Computed values

1. a-In–Ga–Zn–O with cation ratio In:Ga:Zn = 1:3:2, Ga atom (bonded to 4 O; 3.58 Å from the defect) at an O vacancy holding one H (charge -1; as H on metal; the missing O was bonded to 2 In and 1 Ga; nearest metals In at 1.4 Å, In at 1.8 Å, Ga at 2.3 Å, Zn at 3.4 Å and Zn at 3.4 Å): r2SCAN (remark: not checked against measurements; a learned potential made the glass; metals trap two of the electrons, and in HSE06 such forms are almost never as stable as charge +1; without the cell's charged background, about 0.2 eV higher per unit of positive charge; with the core hole its sign may differ) Ga 1s BE shift (initial state only) vs. mean Ga BE of the defect-free film 0.14 eV, ΔEB(Ga 1s, initial state) with respect to the same site in the defect-free cell 0.19 eV
2. clean Si(001)-(2×1) surface, band of the twist of SiH2 bonded to Cl and Si (one mode per cell) at the reacting site after the step SiH3Cl(g) → SiH2Cl* + H* (at the two atoms of one dimer (bare Si and bare Si)), simulation cell of 2.4 nm²: PBEsol (remark: not checked against measurements; the product may have lower forms) integrated IR absorption intensity per cell, polarised along the surface normal 0.7 km/mol
3. bare Ru(0001) surface, C atom (in C4H10AlO; bonded to 3 H and Al) of reacted AlMe2(OiPr) (split into C4H10AlO (on Ru) and CH3 (on Ru)), coverage = 0.99/nm2: RPBE ΔSCF on r²SCAN+rVV10 geometries (remark: its lab check passed, but had no case like this; other products may be lower) Fermi-referenced C 1s XPS binding energy calibrated to a single measured peak 283.42 eV
4. gaseous GaMeF, name: fluoro(methyl)gallium: binary-encounter-Bethe (BEB) theory on Hartree-Fock orbitals with an ωB97M-V threshold (remark: not checked against measurements) total electron-impact ionization cross section Q_ion(10 eV) 0.182 Å², total electron-impact ionization cross section Q_ion(12 eV) 0.403 Å², total electron-impact ionization cross section Q_ion(15 eV) 0.834 Å², total electron-impact ionization cross section Q_ion(20 eV) 2.12 Å², total electron-impact ionization cross section Q_ion(30 eV) 4.11 Å², total electron-impact ionization cross section Q_ion(50 eV) 5.99 Å²
5. the gas-phase dissociative electron attachment e⁻ + Si(OMe)(OEt) → Si(OMe) + OEt⁻: PBE0-D3(BJ)//ωB97X-D3(BJ) (remark: not checked against measurements) thermodynamic energy threshold E_thr at 0 K 3.04 eV
6. bare W(110), reaction PC4H11O3* → PC4H10O2* + HO* at a full inhibitor layer of butylphosphonic acid (bound by BuPO3H2 → PC4H10O3* + ½ H2; 5.4 per nm²), 1.48 nm² cell: RPBE//r²SCAN+rVV10 (remark: r2SCAN+rVV10 missed its lab check on layers' densities and losses; an unconfirmed saddle; other bonds change too; the initial surface has a lower form) energy barrier to reaction 0.91 eV
7. O₃ on 1L h-BN, free-standing, undissociated, 0.74 molecules/nm²: ωB97M-V//r²SCAN+rVV10 (remark: not checked against measurements) E_slab+ads − E_slab − E_ads,free -0.18 eV
8. gaseous Ba(OH)⁻, anion of: hydroxobarium: ωB97M-V//ωB97X-D3(BJ) ground-state multiplicity 1